First-principles data

## monoclinic La(SeO3)F (space group No. 11), electron carriers
r2SCAN+SOC results
600 K Seebeck coefficient when doped to 1e+18 carriers per cubic centimeter: -756 μV K⁻¹
600 K Seebeck coefficient when doped to 1e+19 carriers per cubic centimeter: -558 μV K⁻¹
600 K Seebeck coefficient when doped to 1e+20 carriers per cubic centimeter: -361 μV K⁻¹
600 K Seebeck coefficient when doped to 1e+21 carriers per cubic centimeter: -170 μV K⁻¹

## cubic ordered In0.25Al0.75Sb (space group No. 215), holes
r2SCAN+SOC results
remark: The undoped crystal's own electrons and holes change the coefficient by 10 μV/K or more up to 10¹⁸ per cm³ at 900 K, and the second set's often at heavier doping and lower temperature too. Those values hang on the gap, and on giving electrons and holes the same relaxation time. r2SCAN usually makes a gap too narrow. HSE06 gives these bands a gap of 1.27 eV
600 K Seebeck coefficient when doped to 1e+18 carriers per cubic centimeter: 537 μV K⁻¹
600 K Seebeck coefficient when doped to 1e+19 carriers per cubic centimeter: 341 μV K⁻¹
600 K Seebeck coefficient when doped to 1e+20 carriers per cubic centimeter: 163 μV K⁻¹
600 K Seebeck coefficient when doped to 1e+21 carriers per cubic centimeter: 59 μV K⁻¹

## cubic Sn3As4 (space group No. 215), holes
r2SCAN+SOC results
remark: The undoped crystal's own electrons and holes change the coefficient by 10 μV/K or more up to 10¹⁹ per cm³ at 900 K, and the second set's often at heavier doping and lower temperature too. Those values hang on the gap, and on giving electrons and holes the same relaxation time. r2SCAN usually makes a gap too narrow. HSE06 gives these bands a gap of 1.09 eV
600 K Seebeck coefficient when doped to 1e+18 carriers per cubic centimeter: 707 μV K⁻¹
600 K Seebeck coefficient when doped to 1e+19 carriers per cubic centimeter: 512 μV K⁻¹
600 K Seebeck coefficient when doped to 1e+20 carriers per cubic centimeter: 314 μV K⁻¹
600 K Seebeck coefficient when doped to 1e+21 carriers per cubic centimeter: 126 μV K⁻¹

## orthorhombic BaBiO2I (space group No. 63), electron carriers
r2SCAN+SOC results
600 K Seebeck coefficient when doped to 1e+18 carriers per cubic centimeter: -675 μV K⁻¹
600 K Seebeck coefficient when doped to 1e+19 carriers per cubic centimeter: -477 μV K⁻¹
600 K Seebeck coefficient when doped to 1e+20 carriers per cubic centimeter: -280 μV K⁻¹
600 K Seebeck coefficient when doped to 1e+21 carriers per cubic centimeter: -99 μV K⁻¹

## orthorhombic BaAl4S7 (space group No. 31), electron carriers
HSE06+SOC results
600 K Seebeck coefficient when doped to 1e+18 carriers per cubic centimeter: -550 μV K⁻¹
600 K Seebeck coefficient when doped to 1e+19 carriers per cubic centimeter: -354 μV K⁻¹
600 K Seebeck coefficient when doped to 1e+20 carriers per cubic centimeter: -183 μV K⁻¹
600 K Seebeck coefficient when doped to 1e+21 carriers per cubic centimeter: -81 μV K⁻¹

## orthorhombic CaO2 (space group No. 71), electron carriers
HSE06+SOC results
600 K Seebeck coefficient when doped to 1e+18 carriers per cubic centimeter: -655 μV K⁻¹
600 K Seebeck coefficient when doped to 1e+19 carriers per cubic centimeter: -457 μV K⁻¹
600 K Seebeck coefficient when doped to 1e+20 carriers per cubic centimeter: -264 μV K⁻¹
600 K Seebeck coefficient when doped to 1e+21 carriers per cubic centimeter: -105 μV K⁻¹

## orthorhombic BaZnS2 (space group No. 62), holes
HSE06+SOC results
600 K Seebeck coefficient when doped to 1e+18 carriers per cubic centimeter: 613 μV K⁻¹
600 K Seebeck coefficient when doped to 1e+19 carriers per cubic centimeter: 416 μV K⁻¹
600 K Seebeck coefficient when doped to 1e+20 carriers per cubic centimeter: 226 μV K⁻¹
600 K Seebeck coefficient when doped to 1e+21 carriers per cubic centimeter: 76 μV K⁻¹

## tetragonal Hf2ZrPd4Sb4 (space group No. 121), electron carriers
HSE06+SOC results
600 K Seebeck coefficient when doped to 1e+18 carriers per cubic centimeter: -644 μV K⁻¹
600 K Seebeck coefficient when doped to 1e+19 carriers per cubic centimeter: -448 μV K⁻¹
600 K Seebeck coefficient when doped to 1e+20 carriers per cubic centimeter: -265 μV K⁻¹
600 K Seebeck coefficient when doped to 1e+21 carriers per cubic centimeter: -113 μV K⁻¹

## tetragonal Sr2ZnGe2O7 (space group No. 113), holes
r2SCAN+SOC results
remark: The holes are so heavy that they may hop rather than move in bands, which the calculation assumes
600 K Seebeck coefficient when doped to 1e+18 carriers per cubic centimeter: 844 μV K⁻¹
600 K Seebeck coefficient when doped to 1e+19 carriers per cubic centimeter: 646 μV K⁻¹
600 K Seebeck coefficient when doped to 1e+20 carriers per cubic centimeter: 448 μV K⁻¹
600 K Seebeck coefficient when doped to 1e+21 carriers per cubic centimeter: 254 μV K⁻¹

## CdGaON (space group Pca21), holes
r2SCAN+SOC results
remark: The undoped crystal's own electrons and holes change the coefficient by 10 μV/K or more up to 10¹⁸ per cm³ at 900 K, and the second set's often at heavier doping and lower temperature too. Those values hang on the gap, and on giving electrons and holes the same relaxation time. r2SCAN usually makes a gap too narrow. HSE06 gives these bands a gap of 1.64 eV
600 K Seebeck coefficient when doped to 1e+18 carriers per cubic centimeter: 701 μV K⁻¹
600 K Seebeck coefficient when doped to 1e+19 carriers per cubic centimeter: 504 μV K⁻¹
600 K Seebeck coefficient when doped to 1e+20 carriers per cubic centimeter: 308 μV K⁻¹
600 K Seebeck coefficient when doped to 1e+21 carriers per cubic centimeter: 126 μV K⁻¹

## monoclinic CuAlTeS (space group No. 9), electron carriers
HSE06+SOC results
600 K Seebeck coefficient when doped to 1e+18 carriers per cubic centimeter: -572 μV K⁻¹
600 K Seebeck coefficient when doped to 1e+19 carriers per cubic centimeter: -377 μV K⁻¹
600 K Seebeck coefficient when doped to 1e+20 carriers per cubic centimeter: -197 μV K⁻¹
600 K Seebeck coefficient when doped to 1e+21 carriers per cubic centimeter: -69 μV K⁻¹

## Ag2ZnSnTe2S2 (space group Fmm2), holes
r2SCAN+SOC results
remark: The undoped crystal's own electrons and holes change the coefficient by 10 μV/K or more up to 10²⁰ per cm³ at 300 K, up to 10²⁰ at 600 K and up to 10²⁰ at 900 K, and the second set's often at heavier doping and lower temperature too. Those values hang on the overlap, and on giving electrons and holes the same relaxation time. r2SCAN can close a real gap. HSE06 gives these bands a gap of 0.24 eV
600 K Seebeck coefficient when doped to 1e+18 carriers per cubic centimeter: 12 μV K⁻¹
600 K Seebeck coefficient when doped to 1e+19 carriers per cubic centimeter: 28 μV K⁻¹
600 K Seebeck coefficient when doped to 1e+20 carriers per cubic centimeter: 139 μV K⁻¹
600 K Seebeck coefficient when doped to 1e+21 carriers per cubic centimeter: 91 μV K⁻¹